DFT results

Calculations on ScZr3Cu4 (space group P4/mmm) with DFT (PBEsol) yield a calculated E_gap of 0.00 eV.

With HSE06 hybrid DFT, we obtain for Ta7Pd (space group Pm-3) a calculated E_gap of 0.00 eV.

With HSE06 hybrid DFT, we obtain for Be2Sn2P3Bi (space group C2) a calculated E_gap of 0.70 eV.

Calculations on CaNiSn (space group P4/nmm) (uniaxial strain ∥ [001]: +2%) with TPSS yield a calculated E_gap of 0.00 eV.